We ran rev-vdW-DF2 on Ru(cyclo[CCH2CH2CHCHCH2CH2CH])(CO)3/Ru(0001) (remark: a ligand is bound by another atom than usual) and found that its net Bader charge on the adsorbate is -1.21 e, its work function change on adsorption (one adsorbate per 1.59 nm²) is -0.40 eV and its highest harmonic wavenumber of the adsorbate is 2990 cm-1.
When Hf(MeCp)2Me(OMe) adsorbed on amorphous SiO2 with 2.1 OSiMe3 and 2.1 OH per nm² (molecular adsorption, coverage 0.69 nm⁻²) is calculated with r²SCAN+rVV10 (remark: one small patch, and a learned potential made the glass; the surface is metastable, as it has a lower form), the net Bader charge on the adsorbate is 0.04 e and the vacuum level shift on adsorption is -0.32 eV.
When benzotriazole adsorbed on bare Mo(110) (molecular adsorption, coverage 0.89 nm⁻²) is calculated with r²SCAN+rVV10, the net Bader charge on the adsorbate is -1.73 e and the work function change on adsorption is -0.93 eV.
When SiMe(OMe)3 adsorbed on bare Cu(111) (molecular adsorption, coverage 1.14 nm⁻²) is calculated with r²SCAN+rVV10, the net Bader charge on the adsorbate is -0.05 e and the work function change on adsorption is -1.42 eV.
We ran rev-vdW-DF2 on Rh(CH2CHCH2)(CH2CHCH) adsorbed on the Rh(211) surface and found that its net Bader charge on the adsorbate is -0.36 e, its work function change on adsorption (one adsorbate per 1.07 nm²) is -0.80 eV and its highest harmonic wavenumber of the adsorbate is 3098 cm-1.
We ran rev-vdW-DF2 on NH2 adsorbed on NH-precovered Ir(211) with 9.1 NH per nm² (surface cell area 1.09 nm²) (remark: the layer rearranges into a higher form than its reference, and a lower one may exist) and found that its net Bader charge on the adsorbate is -0.25 e, its work function change on adsorption is -0.25 eV and its highest harmonic wavenumber of the adsorbate is 3422 cm-1.
We ran r²SCAN+rVV10 on ZnEt2 adsorbed on hydroxylated hexagonal La2O3(0001), with 10.0 OH per nm² (coverage 0.83 per nm², intact) (remark: one of several forms of this termination; the surface is metastable, as it has a lower form) and found that its net Bader charge on the adsorbate is -0.10 e and its vacuum level shift on adsorption is 0.63 eV.
We ran r²SCAN+rVV10 on NF3 adsorbed on OH-terminated amorphous Al2O3 (7.2 OH nm⁻²) (molecular adsorption, coverage 0.90 nm⁻²) (remark: one small patch, and a learned potential made the glass; the surface is metastable, as it has a lower form) and found that its net Bader charge on the adsorbate is -0.02 e and its vacuum level shift on adsorption is -0.15 eV.
We ran r²SCAN+rVV10 on CO adsorbed on bare InP(110) (coverage 0.68 per nm², intact) and found that its net Bader charge on the adsorbate is 0.00 e and its vacuum level shift on adsorption is -0.17 eV.
We ran r²SCAN+rVV10 on SiF4/fluorinated w-ZnO(10-10) (11.9 F nm⁻²) (molecular adsorption, coverage 0.75 nm⁻²) (remark: distant slab atoms move, so it may depend on the cell's size; the surface is metastable, as it has a lower form; a bond of the surface opens) and found that its net Bader charge on the adsorbate is -0.03 e and its vacuum level shift on adsorption is 0.09 eV.
We ran r²SCAN+rVV10 on adsorbed H2 on a bare monoclinic ZrO2 (-111) surface (molecular adsorption, coverage 0.75 nm⁻²) and found that its net Bader charge on the adsorbate is 0.01 e and its vacuum level shift on adsorption is -0.10 eV.
We ran rev-vdW-DF2 on SiH2Cl adsorbed on the Ni(111) surface and found that its net Bader charge on the adsorbate is 0.24 e, its work function change on adsorption (one adsorbate per 0.85 nm²) is -0.13 eV and its highest harmonic wavenumber of the adsorbate is 1671 cm-1.
We ran rev-vdW-DF2 on atomic C adsorbed on Si-terminated C54-TiSi2(111) (remark: the surface itself rearranges) and found that its net Bader charge on the adsorbate is -2.50 e, its work function change on adsorption (one adsorbate per 1.36 nm²) is 0.02 eV and its highest harmonic wavenumber of the adsorbate is 726 cm-1.
We ran r²SCAN+rVV10 on SiMe3(OMe) adsorbed on bare anatase TiO2(101) (molecular adsorption, coverage 0.86 nm⁻²) and found that its net Bader charge on the adsorbate is 0.07 e and its vacuum level shift on adsorption is -0.95 eV.
When 1,3-dimethylimidazol-2-ylidene adsorbed on bare TiN(100) (molecular adsorption, coverage 0.86 nm⁻²) is calculated with r²SCAN+rVV10, the net Bader charge on the adsorbate is -0.02 e and the work function change on adsorption is -1.11 eV.
When CH on Al/Rh-terminated RhAl(110) is calculated with rev-vdW-DF2, the net Bader charge on the adsorbate is -1.42 e, the work function change on adsorption (one adsorbate per 1.01 nm²) is -0.10 eV and the highest harmonic wavenumber of the adsorbate is 2990 cm-1.